Computed values

[DFT (PBEsol)] α-cristobalite SiO2(101) surface with 4.9 single silanol groups per nm², band of the bend of OH bonded to Si (mixed with the Si-O stretch of O bonded to Hf and Si; one mode per cell) at the reacting site after the step O-Hf(OMe)3* → O-HfH(OMe)2* + H2C=O (earlier: Hf(OMe)4 monomer binds at O-H and loses OMe as MeOH), cell area 1.6 nm² (remark: such values missed their lab check in r2SCAN+rVV10; another conformer than in r2SCAN+rVV10; the product may have lower forms): wave number (harmonic) = 1023 cm^-1
[HSE06 hybrid DFT] monoclinic ZrO2 (P21/c, no. 14), N–Ti complex (NO–TiZr), charge +2, spin 1/2, on the O site with 3 Zr at a mean 2.09 Å, about C1 symmetry, nucleus: Zr with 6 O at 2.05 to 2.27 Å and 1 N at 2.37 Å, 2.37 Å from the atom with the most spin (remark: hardly checked against measurements for such a metal; the isotropic part is numerically unsure by about 3 MHz; the isotropic part lacks core polarization): ⁹¹Zr principal hyperfine coupling constant of smallest magnitude = 5.96 MHz, ⁹¹Zr principal hyperfine coupling constant of intermediate magnitude = 6.42 MHz, ⁹¹Zr hyperfine interaction tensor eigenvalue of greatest magnitude = 7.31 MHz